First-principles data

Compound, Space group, System, Functional, Remark, Result
clean Mo(110), -, "C atom (bonded to H and 2 C, and to Mo of the surface; one of 2 alike) of intact adsorbed RuCp2, coverage 0.89 per nm²", r2SCAN+rVV10, "partly dissociated, with a bond stretched by over 18%", bond length C-H 1.09 Å; shortest bond length C-C 1.41 Å; longest bond length C-C 1.48 Å; bond length C-Mo (to the surface) 2.30 Å; height above the adsorbate-free surface's top heavy atom 2.4 Å
Ru(CH2CHCHCH2)(CO)3 adsorbed on Ru(0001), -, -, detailed balance with unit sticking on rev-vdW-DF2, this method missed its lab check on binding energies, log10 of the desorption rate constant in s⁻¹ (200 °C) -26.1; log10 of the desorption rate constant in s⁻¹ (300 °C) -18.2; log10 of the desorption rate constant in s⁻¹ (400 °C) -12.6
H-covered Si(001)-2×1 with rebonded SB steps, -, "reaction H* + H* → H2(g) (recombinative desorption) at two neighbouring rebonded atoms at a step's foot (Si-H and Si-H), 4.73 nm² cell", transition-state theory on ωB97M-V//r2SCAN+rVV10, r2SCAN+rVV10 missed its lab check on barriers, log10 of the rate constant of crossing the barrier in s⁻¹ (400 °C) -6.7; log10 of the rate constant of crossing the barrier in s⁻¹ (600 °C) -1.9; log10 of the rate constant of crossing the barrier in s⁻¹ (800 °C) 1.1; log10 of the rate constant of crossing the barrier in s⁻¹ (1000 °C) 3.2
dissociative electron capture by gaseous Mo(CO)(NH3) to form the Mo(NH3)⁻ anion and neutral CO, -, -, ωB97M-V//ωB97X-D3(BJ), not checked against measurements, thermochemical threshold energy at 0 K 0.87 eV
gas-phase reaction Si(CH3)3(N(CH3)2) + Si(OH)2(OSiH3)2 → Si(CH3)3(OSi(OH)(OSiH3)2) + HN(CH3)2, -, second reactant: a molecular model of a geminal silanol; surface modeled: silica, r2SCAN-D4//ωB97X-D3(BJ), not checked against measurements, "activation enthalpy at 298 K (from separated reactants, singlet path) 19.1 kJ/mol"
"SiH3(NEt2) adsorbed on hydroxylated α-Al2O3(0001), with 15.3 bridging OH per nm²", -, "coverage 0.73 per nm², intact", RPBE-D3//r2SCAN+rVV10, not checked against measurements, adsorption energy (negative if bound) -0.75 eV
a-Si3N4 surface bearing 4.3 NH2 groups and 4.3 NH groups per nm², -, "inhibitor layer of trichloro(propyl)silane (bound by Si(nPr)Cl3 + H* → SiC3H7Cl2* + HCl), 1.16 nm² cell, 0.9 molecules per nm²", r2SCAN+rVV10, one patch of a glass that a learned potential made; sensitive to the site; the slab has a lower form, mean length of the Si-N bonds to the surface 1.66 Å; mean Bader charge of a molecule's largest adsorbed fragment 0.75 e; change in the cell's dipole moment from the uninhibited surface (positive if its positive end points outward) -0.27 e Å
(2×1) phase of Cl-covered Si(001), -, "reaction P(SiH3)3(g) + Cl* → P(SiH3)2* + SiH3Cl(g) (exchange with a surface group; the two bonds swap partners) at a surface Ge atom next to Si, 2.36 nm² cell", ωB97M-V//r2SCAN+rVV10, not checked against measurements; includes a rearrangement after desorption, "overall barrier (largest rise from any state to a later one, desorption included) 0.86 eV"
monoclinic HfO2, -, "S atom occupying an O lattice site (S_O), charge +3, spin 1/2, on the O site with 3 Hf at a mean 2.08 Å, about C1 symmetry, nucleus: O with 4 Hf at 2.10 to 2.26 Å, 2.89 Å from the atom with the most spin", r2SCAN on HSE06 geometries, this charge is never the stable one; in a test radical the isotropic part was over 25% off the all-electron value, isotropic ¹⁷O hyperfine coupling a -6.07 MHz; axial ¹⁷O hyperfine coupling b (A∥ = a + 2b) -2.74 MHz
Ru on Pt's site in free-standing monolayer 1T-PtSe2, -, -, rev-vdW-DF2, -, most stable charge with Fermi level in mid gap 0.00 e
ligand exchange between MoF6 and SiH3N(CH3)2 to give Mo(N(CH3)2)F5 and SiH3F in the gas phase, -, -, ωB97M-V//ωB97X-D3(BJ), not checked against measurements, reaction enthalpy at 298 K -88.8 kJ/mol; Gibbs energy of reaction at 100 °C and 1 bar -94.6 kJ/mol; Gibbs energy of reaction at 200 °C and 1 bar -95.0 kJ/mol; Gibbs energy of reaction at 300 °C and 1 bar -95.3 kJ/mol; Gibbs energy of reaction at 400 °C and 1 bar -95.4 kJ/mol
H_i in a-In-Ga-Zn-O (In:Ga:Zn = 2:3:1), -, "mean over samples, Fermi level at the conduction band minimum, against ½H2", r2SCAN, a learned potential made the glass; not checked against measurements, "formation energy at the most stable site (charge +1) -1.20 eV; formation energy at the most stable site (charge -1, counting only the hydride at -1) 0.73 eV"
gas-phase dissociative electron attachment e⁻ + α-terpinene → C7H9⁻ (SMILES CC1=CC=[C]CC1) + iPr, -, "parent molecule: 1-isopropyl-4-methyl-1,3-cyclohexadiene", ωB97M-V//ωB97X-D3(BJ), not checked against measurements, thermochemical threshold energy at 0 K 3.31 eV
"HCl bound to hydroxylated bixbyite-phase Y2O3(111), areal density of bridging OH 3.1/nm²", -, "coverage 0.52 per nm², intact", rev-vdW-DF2//r2SCAN+rVV10, "not checked against measurements; at best metastable, as a reacted form is lower in r2SCAN+rVV10", adsorption energy (negative if bound) -0.29 eV
GaInZnO4, R3m, La atom occupying a Ga lattice site (La_Ga), HSE06, -, zero phonon line (electron capture at charge +1) 2.75 eV; relaxation energy (electron capture at charge +1) 1.52 eV; mean phonon energy (electron capture at charge +1) 38 meV; lower bound on the Huang Rhys factor (electron capture at charge +1) 39.8; classical barrier to nonradiative capture (electron capture at charge +1) 0.25 eV; emission peak if radiative (electron capture at charge +1) 1.22 eV
4H-SiC, -, "C-P pair (C_i–P_Si), 4H polytype, charge -1, C1 but nearly Cs symmetry, local vibrational mode: the 2nd highest of 3, shared by the defect's C and P", r2SCAN, -, isotope shift of the harmonic wavenumber (¹³C in place of ¹²C at the defect's C) -16.2 cm-1; isotope shift of the harmonic wavenumber (¹³C in place of ¹²C at a C 1.45 Å from the defect's C) -15.0 cm-1
Al in place of Hf paired with a vacancy of O at the 180° domain wall on (100) in polar orthorhombic (Pca21) HfO2, -, "with the tetragonal pattern kept and the polar layers in register, charge +1, defect at (0, 0, 0) and (0.25, -0.25, 0.25) of the non-polar parent's cell, 3-fold O site, one defect per 51 Å² of wall, wall moving with oxygen staying in its cation tetrahedron", HSE06 on r2SCAN+rVV10 geometries, "not checked against measurements; the wall slides freely from some places; the fixed cell favours places midway through a step; depends on the cell's width; a well on the path isn't counted; uncorrected for its images' field, which can attract the wall", highest overall climb for the wall to pass the defect (easier direction) 0.555 eV; highest overall climb for the wall to pass the defect (harder direction) 1.223 eV
gas-phase dissociation CF2BrCF2Br⁻ → CF2BrCFBr⁻ (as loosely held pieces) + F, -, "parent molecule: 1,2-dibromotetrafluoroethane", ωB97M-V//ωB97X-D3(BJ), not checked against measurements, dissociation energy at 0 K 3.22 eV
an isolated pair of neutral C and Ag atoms, -, lowest electronic state found, scalar-relativistic r2SCAN, -, highest occupied orbital energy (0.45 Å apart) -4.76 eV; highest occupied orbital energy (0.5 Å apart) -5.29 eV; highest occupied orbital energy (0.6 Å apart) -4.45 eV; highest occupied orbital energy (0.7 Å apart) -4.28 eV; highest occupied orbital energy (0.8 Å apart) -4.32 eV; highest occupied orbital energy (0.9 Å apart) -4.46 eV
Si2N2O with an amorphous structure, -, "reaction Si-O + HF → Si-F + H-O of one molecule with one Si-O bond, at one 1.64 Å bond picked as typical, with the attacked Si bonded to 1 O and 3 N, and the leaving O to 2 Si at an angle of 122° to the bond", PBE0-D3(BJ) on r2SCAN+rVV10 geometries, not checked against measurements; a learned potential made the glass, energy of the molecule beside the bond before it reacts (relative to the free gas and the empty glass) 0.09 eV
reaction Rh(MeCp)(chd)* → Rh(MeCp)* + chd* on Rh(111), -, "chd: 1,3-cyclohexadiene", RPBE//rev-vdW-DF2, the saddle is mainly another motion than the bond's breaking, energy of the transition state relative to the gas-phase reactant 1.65 eV
OsTiP, P-62m, r2SCAN structure, LAK, -, mean Fermi velocity 2.53 ×10⁵ m/s
SiClF(ads) → SiF(ads) + Cl(ads) on Si-terminated tetragonal WSi2(112), -, -, harmonic transition-state theory on rev-vdW-DF2, this method missed its lab check on barriers; the surface itself rearranges, "log10 of the backward rate constant in s⁻¹ (300 °C, per site at unit coverages) 8.2"
gas-phase dissociation PhNHMe → Ph + NHMe, -, parent molecule: N-methylaniline, B2GP-PLYP-D3(BJ)//ωB97X-D3(BJ), not checked against measurements, bond dissociation energy at 0 K 4.27 eV
Kr + Sr system (two neutral atoms in free space), -, "lowest electronic state found, classical scattering by the repulsive part of the potential, Kr striking Sr at rest, by laboratory energy", scalar-relativistic r2SCAN, not checked against measurements, nuclear stopping cross section (at 196 eV) 517 eV Å²; nuclear stopping cross section (at 587 eV) 897 eV Å²; nuclear stopping cross section (at 1956 eV) 1510 eV Å²; nuclear stopping cross section (at 5869 eV) 2380 eV Å²
"rearranged form of bare C54-TiSi2(001), after adsorbing 15.3 H per nm²", -, "reaction H(g) → H(surface), 1.57 nm² cell", RPBE//r2SCAN+rVV10, "not checked against measurements; a rebuilt layer, which a real surface needn't reach", mean reaction energy (from zero up to this coverage) -2.28 eV
clean W(110), -, "SiH2I2 adsorbed, 1.13 nm² cell", optB88-vdW//r2SCAN+rVV10, "not checked against measurements; a lower, reacted state exists", molecular adsorption energy (negative if bound) -3.11 eV
adsorbed atomic Si on Nb/Si-terminated NbSi2(11-20) (C40 structure), -, "ideal cut, lowest-energy termination", r2SCAN, this method missed its lab check on pure metals' adatoms; this ideal face wouldn't be stable in equilibrium, migration barrier (along [001]) 1.54 eV; migration barrier (across [001]) 1.42 eV
amorphous In-Ga-Zn oxide (In:Ga:Zn = 4:1:1), -, "In atom (bonded to 5 O; 2.41 Å from the defect) at interstitial H (charge -1; as a hydroxyl; nearest metals Zn at 2.2 Å, In at 2.4 Å, In at 2.6 Å, Ga at 2.7 Å and Zn at 3.2 Å)", HSE06 on r2SCAN geometries, "such values missed their lab check, which had only other elements; a learned potential made the glass; the structure isn't a minimum in HSE06; metals trap two of the electrons, and in HSE06 such forms are almost never as stable as charge +1; includes a lasting rearrangement of the glass", quadrupole coupling C_Q of ¹¹⁵In 182 MHz
AlRu, Pm-3m, "interstitial Cl diffusion, under 1 bar of Cl2, as if the solution stayed dilute and no compound formed", RPBE + harmonic transition-state theory on rescaled r2SCAN geometries and vibrations, "not checked against measurements; the small cell strains the saddle, raising its energy", log10 of the permeability in atoms/(m s) (100 °C) -65.9; log10 of the permeability in atoms/(m s) (400 °C) -28.6; log10 of the permeability in atoms/(m s) (800 °C) -11.3
I + Pt system (two neutral atoms in free space), -, "lowest electronic state found, head-on collision, by centre-of-mass energy", scalar-relativistic Hartree-Fock, "not checked against measurements; lacks spin-orbit coupling, which matters here", distance of closest approach (at 1 eV) 2.064 Å; distance of closest approach (at 3 eV) 1.967 Å; distance of closest approach (at 10 eV) 1.772 Å; distance of closest approach (at 30 eV) 1.548 Å; distance of closest approach (at 100 eV) 1.280 Å
amorphous oxide with a metal composition of In:Ga:Zn = 1:3:6, -, "O atom (bonded to 1 In, 1 Ga and 1 Zn; 3.34 Å from the defect) at an O vacancy holding one H (charge -1; as H on metal; the missing O was bonded to 2 Ga and 2 Zn; nearest metals Ga at 1.3 Å, Zn at 1.8 Å, Zn at 2.0 Å, Zn at 3.1 Å and Ga at 3.6 Å)", r2SCAN, "not checked against measurements; a learned potential made the glass; metals trap two of the electrons, and in HSE06 such forms are almost never as stable as charge +1; includes a lasting rearrangement of the glass; without the cell's charged background, about 0.2 eV higher per unit of positive charge; with the core hole its sign may differ", initial-state O 1s binding-energy shift (relative to its element's mean in the defect-free film) -0.23 eV; initial-state O 1s binding-energy shift (relative to the same atom without the defect) -0.04 eV